Computed values

| Formula | Functional | Remark | AF thermal conductivity at 300 K [W/(m K)] | Thermal diffusivity a (T = 300 K) [mm²/s] |
|---|---|---|---|---|
| amorphous titanium aluminum tantalum oxide (Ti0.59Al0.29Ta0.12O1.915) | r²SCAN+rVV10 | a learned potential made the glass; this method failed its lab check; its conductivities tend to be low | 1.10 | 0.438 |
| amorphous ITZO (In:Zn:Sn = 78:13:9) | r²SCAN+rVV10 | a learned potential made the glass; this method failed its lab check; its conductivities tend to be low | 0.817 | 0.324 |
| amorphous Hf-Y-O (cation ratio Hf:Y = 90:10) | r²SCAN+rVV10 | a learned potential made the glass; this method failed its lab check; its conductivities tend to be low | 0.883 | 0.342 |
| amorphous tantalum niobium yttrium oxide (Ta0.6Nb0.3Y0.1O2.4) | r²SCAN+rVV10 | a learned potential made the glass; this method failed its lab check; its conductivities tend to be low | 0.666 | 0.309 |
| amorphous B0.808N0.192:H (27 at.% H, ρ = 2.428 g/cm³) | r²SCAN+rVV10 | a learned potential made the glass; the glass is under strong stress; the alloy has partly unmixed; this method failed its lab check; its conductivities tend to be low | 1.50 | 0.588 |
| amorphous Ta-Ge-O (cation ratio Ta:Ge = 80:20) | r²SCAN+rVV10 | a learned potential made the glass; this method failed its lab check; its conductivities tend to be low | 0.657 | 0.304 |
| amorphous tin aluminum indium gallium oxide (Sn0.34Al0.32In0.2Ga0.14O1.67) | r²SCAN+rVV10 | a learned potential made the glass; this method failed its lab check; its conductivities tend to be low | 0.844 | 0.339 |
| amorphous Si17Se83 | r²SCAN+rVV10 | a learned potential made the glass; this method failed its lab check; its conductivities tend to be low | 0.126 | 0.103 |